Simulation summary

With r2SCAN on r2SCAN+rVV10 geometries, we obtain for a surface Ru atom (bonded to H and 9 Ru; level with the adsorbate-free surface's top heavy atom) beside intact adsorbed Ti(OiPr)4 on clean Ru(0001) (adsorption density 0.63 nm⁻²) a Q_Bader of Ru (ground state) of -0.04 e and a Ru Bader charge (core-hole state, incl. hole charge) of -0.31 e.
With r2SCAN on r2SCAN+rVV10 geometries, we obtain for a Ru atom (bonded to 6 C, and to 4 Rh of the surface) of intact adsorbed RuCp2 on clean Rh(111) (adsorption density 1.01 nm⁻²) (remark: partly dissociated, with a bond stretched by over 18%; at best metastable, as a reacted form is lower) a Q_Bader of Ru (ground state) of 0.49 e, a Ru Bader charge (core-hole state, incl. hole charge) of 0.14 e and an increase in the adsorbate's Bader electron population with the core hole (an overestimate of the charge transfer) of 1.14.
Calculations on diffusion of interstitial Ru in Ni3Si in Pm-3m with r2SCAN yield a Bader charge of Ru in the lowest-energy configuration of -0.31 e, a local magnetic moment on Ru in the most stable configuration of 0.15 μ_B, a defect-induced volume change upon relaxation, lowest-energy state of 23.0 Å^3, a shortest Ru–Si interatomic distance in the most stable configuration of 2.50 Å and a shortest Ru–Ni interatomic distance in the most stable configuration of 2.54 Å.
With r2SCAN, we obtain for interstitial Ru in wurtzite GaN in P63mc (charge 0, atom: Ru with 3 N at 1.82 to 2.25 Å and 6 Ga at 2.25 to 2.73 Å, part of the defect) (remark: the ground state's spin is unsure) a QTAIM atomic charge of Ru in the ground state of 0.01 e.